DFT results

MS1 gives a neutral Se-on-Ga antisite in In2GaTe2Se (I4mm) (30-atom cell, from the pure elements) (remark: doubtful: it includes the strain energy of another functional's geometry) a defect formation energy of 0.61 eV. MACE-MPA-0 (machine-learned potential) predicts that the neutral mercury self-interstitial (Hg(i)) in ordered Cd0.75Hg0.25Se (Pmc21) (pure-element reservoirs, 32-atom supercell) has a defect formation energy of 1.44 eV. rev-vdW-DF2 predicts that the neutral selenium self-interstitial (Se(i)) in TaWSe4 (P-6m2) (pure-element reservoirs, 24-atom supercell) (remark: doubtful: the cells may differ in a second way, such as a distortion that only some of them made, so their differences needn't come from the stated change) has a defect formation energy of 2.61 eV. GGA-PBEsol predicts that neutral antisite palladium on the magnesium sublattice (Pd(Mg)) in Mg2Pd5Au5 (C2/m) (pure-element reservoirs, 36-atom supercell) has a defect formation energy of 1.72 eV.